Si, pair made of substitutional Ga and substitutional Sb (Ga_Si–Sb_Si), charge 0, atom: Ga with 3 Si at 2.36 Å and 1 Sb at 2.60 Å, part of the defect
functional: r2SCAN ΔSCF
remark: such values missed their lab check, which had only other elements; one k-point can split like atoms by about 0.3 eV
Ga 2p BE shift referenced to the gallium-on-silicon defect with charge -1: 0.63 eV
initial-state component of the Ga 2p XPS chemical shift, referenced to gallium substituting for silicon in the -1 charge state: 0.60 eV
Ga 2p XPS shift due to final-state effects (referenced to gallium substituting for silicon in the -1 charge state): 0.03 eV

InRuSc₂ (P4/mmm, no. 123), single-crystalline, (100) top surface, I ∥ [010], specularity parameter p = 0 at all surfaces
functional: r2SCAN + a Boltzmann size-effect model
remark: not checked against measurements; its bulk resistivity comes from a calculation that missed its lab check
resistivity at 295 K for a film thickness of 5 nm: 27.1 uOhm cm
resistivity at 295 K for a film thickness of 10 nm: 22.9 uOhm cm
resistivity at 295 K for a film thickness of 20 nm: 20.5 uOhm cm

neutral Ga atom interacting with a neutral Ge atom in vacuum, ΔE = E_pair − ΣE_atom, lowest electronic state identified
functional: scalar-relativistic Hartree-Fock
remark: not checked against measurements
interatomic potential at 1.2 Å: 42.00 eV
interatomic potential at 1.3 Å: 27.56 eV
interatomic potential at 1.4 Å: 18.25 eV
interatomic potential at 1.5 Å: 12.06 eV
interatomic potential at 1.6 Å: 7.876 eV
interatomic potential at 1.8 Å: 2.768 eV

gas-phase dissociative electron attachment e⁻ + Ni(CNMe) → Ni + CNMe⁻ (as loosely held pieces), CNMe: methyl isocyanide
functional: ωB97M-V//ωB97X-D3(BJ)
remark: not checked against measurements; unsure, as CCSD(T) disagrees; the double hybrid and the other functionals disagree
thermodynamic threshold energy at 0 K: 1.46 eV

thermal ALD of IrSi on Si-terminated IrSi(011) (axes b < a < c) from Ir(EtCp)(cod), then SiHCl3, then H2, doses: 10 Pa for 2 s then 100 Pa for 10 s then 100 Pa for 10 s, with 5 s purges, cod: 1,5-cyclooctadiene
functional: a mean-field microkinetic model on rev-vdW-DF2 (worse than guessing on published processes)
remark: this model missed its lab check; growth from the precursor alone may be false; the model has no sink for the precursor's carbon, so any that stays limits growth; some by-products' volatility is assumed; no growth of IrSi, with solid C favoured; that may be false, as this functional puts deposition too far uphill; not yet steady
net Ir growth per cycle at 400 °C: 0.056 atoms/nm²
net Si growth per cycle at 400 °C: 0.057 atoms/nm²

a 5-layer stack of BN in Ab Ca Ab Ba Ab stacking, sites lettered from the bottom, anions in capitals
functional: optB86b-vdW
remark: not checked against measurements
vertical distance between the adjacent surface atomic planes of layers 1 and 2, counted from the bottom: 3.255 Å
vertical distance between the adjacent surface atomic planes of layers 2 and 3, counted from the bottom: 3.248 Å
vertical distance between the adjacent surface atomic planes of layers 3 and 4, counted from the bottom: 3.263 Å
vertical distance between the adjacent surface atomic planes of layers 4 and 5, counted from the bottom: 3.270 Å

Y-doped wurtzite Al₀.₇₅Sc₀.₂₅N with Y on 16.7% of cation sites, (0001) thin film under +3% biaxial strain, one quasirandom Al₂₈Sc₁₂Y₈N₄₈ supercell, monodomain state
functional: r2SCAN+rVV10
clamped-ion contribution to the piezoelectric constant e33: -0.28 C/m2
e33^int: 3.68 C/m2
clamped-ion elastic constant C33: 318 GPa

HF + GeCl(OH)₃ reaction yielding HCl + GeF(OH)₃ in water, undissociated solutes at 1 mol L⁻¹ in pure water, no explicit solvent molecules
functional: ωB97M-V/SMD//B3LYP-D4
remark: checked against only a few measurements; the continuum hydrates HF too weakly
ΔrG(25 °C): 4.4 kJ mol⁻¹
ΔE_rxn (electronic): 11.5 kJ mol⁻¹

gas-phase dissociation SiPhCl2⁺ → SiCl2 + Ph⁺
functional: ωB97M-V//ωB97X-D3(BJ)
remark: not checked against measurements
D(0 K): 3.72 eV

pristine InP(110) after adsorption of 2.0 HCl/nm², 1.47 nm² supercell
functional: r2SCAN+rVV10
remark: from a provisional projection
initial-state average ICOHP of the back bonds to P left unbroken, for surface In that gains 1 added Cl neighbours: -4.89 eV
mean ICOHP of remaining indium–phosphorus back bonds after the modification at surface In attached to 1 added Cl: -4.37 eV

SiHBr₃* → SiHBr₂* + Br* on the Si-terminated tetragonal MoSi₂(112) surface
functional: harmonic transition-state theory on rev-vdW-DF2
remark: this method missed its lab check on barriers
log₁₀ of the forward rate constant kf (s⁻¹) at 200 °C: 9.0
log₁₀ of the forward rate constant kf (s⁻¹) at 300 °C: 9.7
log₁₀ of the forward rate constant kf (s⁻¹) at 400 °C: 10.1
log10(k_rev/s⁻¹) at 300 °C, per site at unit coverages: -3.1
log10 of the reaction probability per gas-surface collision at 300 °C: -3.1

amorphous In-Zn oxide (In:Zn = 1:3), O atom (bonded to 3 In and 1 Zn; 3.17 Å from the defect) at an O vacancy holding two H (charge 0; as two H on metals; the missing O was bonded to 3 In and 1 Zn; nearest metals In at 2.1 Å, Zn at 2.1 Å, In at 2.2 Å, In at 2.6 Å and Zn at 2.9 Å)
functional: LAK on r2SCAN geometries
remark: such values missed their lab check; a learned potential made the glass
NQCC C_Q for ¹⁷O: -1.46 MHz

bixbyite Sc₂O₃, interstitial H diffusion, path: the lowest for long-range travel, charge +1
functional: DFT-HSE06
remark: not checked against measurements
lowest principal value of the elastic dipole difference, saddle point minus orientation-averaged ground state (positive = expansive): -1.8 eV
intermediate principal value of the saddle-point elastic dipole tensor relative to the orientation-averaged ground state (positive = expansive): 0.3 eV
max. principal value of the migration dipole tensor, transition state minus orientational average of the ground state (> 0 for expansion): 4.9 eV

the reaction Rh(Me-amd)(CO)2(g) + NH3(g) → Rh(s) + 3 HCN(g) + 2 CO(g) + 5/2 H2(g) + CH4(g), Me-amd: N,N'-dimethylacetamidinate
functional: CCSD(T) with measured sublimation enthalpies
ΔrH(298 K): 3.78 eV

ZrCl₂(NH₂)⁺ + Cl dissociation pathway of isolated ZrCl₃(NH₂)⁺
functional: ωB97M-V//ωB97X-D3(BJ)
remark: not checked against measurements
D(0 K): 2.32 eV

ZrN (Fm3̄m, no. 225), slip by 1/2[11̄0] on the (110) plane, normal strain of +3% across the plane (positive = tensile), σ⊥ held at the resulting value and its work included
functional: DFT-r2SCAN
remark: not checked against measurements
unstable stacking fault energy γ_usf with relaxation only normal to the slip plane: 952 mJ/m²
fractional slip displacement at the energy maximum, relaxed only along the plane normal: 0.31
ideal shear strength (atoms relaxed only normal to the slip plane): 16.95 GPa

wurtzite AlN with 8.33% Ti on the cation sublattice and 8.33% C on the anion sublattice, fully relaxed Al₄₄Ti₄C₄N₄₄ supercell, one special quasi-random structure
functional: DFT-HSE06
piezoelectrically stiffened longitudinal sound velocity along the c axis: 10.41 km/s

hydroxylated α-Al2O3(0001), with 15.3 bridging OH per nm², reaction O-H* + O-Si(SiCl3)Cl2* → (O)2Si(SiCl3)Cl* + HCl (later ligand exchange; following O-H* + Si2Cl6 → O-Si(SiCl3)Cl2* + HCl; the grafted Si is bonded to one O and two OH of the surface; SiCl3 = trichlorosilyl), 1.37 nm² cell
functional: rev-vdW-DF2//r2SCAN+rVV10
remark: r2SCAN+rVV10 missed its lab check on barriers; a lower path may exist; other bonds change too; the products lie above the transition state; the saddle covers only part of the step
forward activation energy: 0.37 eV
Ea,overall incl. desorption (largest energy increase from any state to a later one): 0.88 eV

non-crystalline HfF₄, reaction HfCl* + F* + SiCl4(g) → HfCl2* + SiFCl3(g) at a top Hf atom (originally bonded to 6 F), 1.39 nm² supercell
functional: r2SCAN+rVV10
remark: not checked against measurements; one site of one small amorphous model
energy of reaction for ligand uptake: -0.29 eV

the gas-phase dissociation RhMeF2 → RhF2 + CH3
functional: r2SCAN-D4//ωB97X-D3(BJ)
remark: not checked against measurements
dissociation energy at 0 K: 2.09 eV

non-crystalline Zr₂Al₂O₇, reaction Zr-O + H2O → Zr-OH + H-O of one molecule with one Zr-O bond, at one 2.23 Å bond picked for a low transition state, with the attacked Zr bonded to 7 O, and the leaving O to 3 Zr at angles of 87° and 146° to the bond, before the molecule comes
functional: r2SCAN+rVV10
remark: a learned potential made the glass
Bader charge on the attacked Zr atom: 2.64 e
q_Bader(leaving O): -1.28 e

gas-phase dissociation IrCp(CO)(CNMe)⁻ → IrCp(CO) + CNMe⁻ (as loosely held pieces), CNMe: methyl isocyanide
functional: ωB97M-V//ωB97X-D3(BJ)
remark: not checked against measurements; a ground state's spin is unsure; the ion is at best metastable; a dipole-bound anion wouldn't show in this basis
D(0 K): 2.92 eV

a-SiO₂ with 4.1 OH/nm², reaction OH* + CF3COOH → O2CCF3* + H2O (surface group's replacement), 1.45 nm² supercell
functional: HSE06-D3(BJ)//r2SCAN+rVV10
remark: not checked against measurements; one patch of a glass that a learned potential made
activation energy from the adsorbed state: 1.16 eV
energy of the transition state above the separated reactants: 0.19 eV
reverse barrier from the adsorbed products: 0.66 eV

the reaction Ta(CH3O)3(NH)* → Ta(CH3O)2(NH)* + CH3O* on N-terminated ε-TaN(10-11)
functional: optB88-vdW//rev-vdW-DF2
remark: this method puts whole depositions too far uphill
energy of reaction with all species adsorbed separately: -0.93 eV

low-density non-crystalline InGaZnO₄ (mass density 5.24 g/cm³), O atom (neighbours Zn at 1.95 Å (which has 4 O), Zn at 1.95 Å (4 O), In at 2.16 Å (5 O), In at 2.29 Å (4 O); 4.57 Å from the defect) at an O vacancy holding one H (charge 0; as H on metal; the missing O was bonded to 1 In, 1 Ga and 1 Zn; nearest metals Zn at 1.9 Å, In at 2.3 Å, Ga at 3.2 Å, In at 3.7 Å and In at 3.8 Å)
functional: LAK on r2SCAN geometries
remark: not checked against measurements; a learned potential made the glass; it may ionize in a larger cell; this form is never the stable one in HSE06
A_iso(¹⁷O): -94.0 MHz
¹⁷O hyperfine principal value (smallest in magnitude): -93.0 MHz
oxygen-17 principal hyperfine parameter A of intermediate magnitude: -94.0 MHz
¹⁷O hyperfine principal value (largest in magnitude): -97.0 MHz

gas-phase reaction Si(CH3)3(OCH3) + SiH(OSiH3)3 → SiH(CH3)3 + Si(OCH3)(OSiH3)3, second reactant: a molecular model of a hydride; surface modeled: silica
functional: ωB97X-D3(BJ)
activation entropy at 298 K and 1 bar relative to the separated reactants on the singlet surface: -213.2 J/(mol K)
vibrational zero-point component of Δ‡H on the singlet PES referenced to the separated reactants: 9.1 kJ mol⁻¹

polar o-ZrO₂ with 12.5% of the cations replaced by Ce, mechanically free, single Zr₂₈Ce₄O₆₄ SQS, monodomain, long axis as 1, polarization as 3, sign of P taken from the fluorite reference
functional: DFT-r2SCAN
remark: not checked against measurements
piezoelectric constant e33: -1.59 C/m2
piezoelectric constant e31: -1.77 C/m2
piezoelectric constant e32: -1.78 C/m2
piezoelectric constant e15: -0.23 C/m2
piezoelectric constant e24: 0.73 C/m2

amorphous In-Ga-Zn oxide (In:Ga:Zn = 3:1:2), 24 Zn atoms, defect-free, quenched sample 7
functional: HSE06 on r2SCAN geometries
remark: such values missed their lab check; a learned potential made the glass
mean absolute ⁶⁷Zn quadrupolar coupling constant C_Q over all sites: 21.4 MHz
mean absolute ⁶⁷Zn C_Q of the 18 ZnO4 sites: 20.5 MHz
mean absolute ⁶⁷Zn C_Q of the 5 ZnO5 sites: 19.4 MHz

amorphous In-Zn-O with In:Zn = 5:1, O atom (bonded to 3 In; 3.85 Å from the defect) at interstitial H (charge +1; as a hydroxyl; nearest metals In at 2.5 Å, In at 2.7 Å, In at 2.8 Å, In at 2.8 Å and In at 2.9 Å)
functional: DFT-r2SCAN
remark: such values missed their lab check; a learned potential made the glass
NQCC C_Q for ¹⁷O: 5.12 MHz
quadrupolar asymmetry: 0.21

gas-phase dissociative electron attachment e⁻ + GeH2(NMe3) → GeH(NMe3) + H⁻
functional: PBE0-D3(BJ)//ωB97X-D3(BJ)
remark: not checked against measurements
thermodynamic threshold energy at 0 K: 2.31 eV

diffusion of the Ir self-interstitial along the coincidence interface of IrAl(110) with Ta-terminated WC-type TaN(0001), 9:16 surface unit cells, twist angle 5.9°, in-plane strain in TaN of -0.4% and -4.2%
functional: DFT-r2SCAN
remark: this method missed its lab check; an idealized interface
segregation energy relative to the same defect in bulk IrAl (negative = favourable): -3.89 eV

gaseous Zr(NH2)3, name: triamidozirconium
functional: ωB97M-V without VV10//ωB97X-D3(BJ)
electric dipole moment: 0.00 D